Computed values

DFT (r2SCAN) predicts that Sr7LaTi2V6O24 (space group Amm2) has an energy of formation of -3.2 eV/atom. DFT (r2SCAN) predicts that AlHfVO6 (space group Pna21) (no spin) has an energy of formation of -3.1 eV/atom. DFT (r2SCAN) predicts that Ba3Ti2ReO6(BO3)2 (space group Ima2) has an energy of formation of -2.9 eV/atom. DFT (r2SCAN) gives CuMgGe3N5 (space group P21) an energy of formation of -0.3 eV/atom.